DFT results

Crystal  Symmetry  Case  Functional  Remark  Result
Ru  P63/mmc  cleavage through a sheet of Sc on Ru sites in the (0001) plane, 3.95 Sc per nm² or 1 per 4 primitive cells of the plane, neutral cell, cut between atomic planes 2.13 Å apart  DFT-r2SCAN  not checked against measurements  relaxed work of separation (both faces together) 4.99 J/m²
Al  Fm-3m  cleavage through a sheet of interstitial H in the (111) plane, 29.04 H per nm² or 2 per primitive cell of the plane, neutral cell, cut between atomic planes 2.30 Å apart  DFT-r2SCAN  not checked against measurements; the guests by themselves already part the crystal  relaxed work of separation (both faces together) -0.485 J/m²
cobalt disilicide  #225  decohesion between adjacent (110) planes, fluorite phase, cleavage across a 1.88 Å interlayer gap, exposing cobalt and silicon on each face  r2SCAN+rVV10 on r2SCAN geometries  not checked against measurements  relaxed work of separation (both faces together, in the 1×1 cell) 4.38 J/m²; rigid work of separation (both faces together, unrelaxed) 4.45 J/m²; peak traction (in rigid separation, estimated at r2SCAN's peak opening) 32.4 GPa
copper  #225  (111) cleavage through a layer of substitutional Re on Cu sites, Re coverage 4.52 atoms nm⁻² or 1 per 4 primitive 1×1 cells, no net cell charge, cleavage through a 2.06 Å interlayer gap  DFT-r2SCAN  not checked against measurements  relaxed work of separation (both faces together) 3.43 J/m²
magnesium oxide  #225  decohesion between adjacent (211) planes, interlayer spacing 0.86 Å at the cut, mixed Mg/O termination on both faces  DFT-r2SCAN  not checked against measurements  relaxed work of separation (both faces together, in the 1×1 cell) 6.28 J/m²; rigid work of separation (both faces together, unrelaxed) 8.76 J/m²; peak traction (in rigid separation) 49.3 GPa; opening at the peak traction 0.71 Å; rigid work of separation per broken bond 1.47 eV
cobalt  #194  (0001) cleavage through a layer of substitutional As on Co sites, As coverage 4.78 atoms nm⁻² or 1 per 4 primitive 1×1 cells, no net cell charge, cleavage through a 1.98 Å interlayer gap  r2SCAN on rescaled PBEsol geometries  not checked against measurements  relaxed work of separation (both faces together) 3.19 J/m²
barium fluoride  #225  decohesion between adjacent (110) planes, fluorite phase, cleavage across a 2.19 Å interlayer gap, exposing barium and fluorine on each face  DFT-r2SCAN  not checked against measurements  relaxed work of separation (both faces together, in the 1×1 cell) 1.001 J/m²; rigid work of separation (both faces together, unrelaxed) 1.152 J/m²; peak traction (in rigid separation) 7.54 GPa; opening at the peak traction 0.55 Å; rigid work of separation per broken bond 0.24 eV
beryllium  #194  decohesion between adjacent (10-11) planes, bulk interplanar distance at the cut d = 1.43 Å  DFT-r2SCAN  not checked against measurements  relaxed work of separation (both faces together, in the 1×1 cell) 3.89 J/m²; rigid work of separation (both faces together, unrelaxed) 4.00 J/m²; peak traction (in rigid separation) 37.8 GPa; opening at the peak traction 0.6 Å; rigid work of separation per broken bond 0.33 eV
titanium nitride  #225  decohesion between adjacent (111) planes, cleaved between atomic layers 1.22 Å apart, one surface N-terminated and the other Ti-terminated  RPBE on rescaled r2SCAN geometries  not checked against measurements  relaxed work of separation (both faces together, in the 1×1 cell) 5.97 J/m²; rigid work of separation (both faces together, unrelaxed) 8.98 J/m²; peak traction (in rigid separation, estimated at r2SCAN's peak opening) 58.7 GPa
lead(II) sulfide  #225  decohesion between adjacent (110) planes, for a stepped cleave in a cell measuring 5.98 by 8.45 Å  DFT-r2SCAN  not checked against measurements; may depend on the slab's thickness  relaxed work of separation (both faces together, for the lowest structure found in r2SCAN) 0.644 J/m²
tungsten carbide  #187  decohesion between adjacent (10-10) planes, structure type: WC, bulk layer spacing at the cut: 1.68 Å, terminations of the two faces: C/W  PBEsol on rescaled r2SCAN geometries  not checked against measurements  relaxed work of separation (both faces together, in the 1×1 cell) 7.60 J/m²; rigid work of separation (both faces together, unrelaxed) 8.69 J/m²; peak traction (in rigid separation, estimated at r2SCAN's peak opening) 69.0 GPa
MgF2  P42/mnm  cleavage on the (110) plane, rutile-type structure, cut between atomic planes 0.69 Å apart, with F outermost on both sides  PBEsol on rescaled r2SCAN geometries  not checked against measurements  relaxed work of separation (both faces together, in the 1×1 cell) 1.358 J/m²; rigid work of separation (both faces together, unrelaxed) 1.762 J/m²; peak traction (in rigid separation, estimated at r2SCAN's peak opening) 13.4 GPa
ruthenium aluminide  #221  decohesion between adjacent (111) planes, for a stepped cleave in a cell measuring 4.22 by 7.30 Å  PBEsol on rescaled r2SCAN geometries  not checked against measurements; may be of another magnetic state  relaxed work of separation (both faces together, for the lowest structure found in r2SCAN) 5.98 J/m²